Within PET-OMat-S (machine-learned potential), NbIr4Al in F-43m is found to have a lowest zone-center optical phonon frequency (negative if imaginary) of -125.2 cm⁻¹.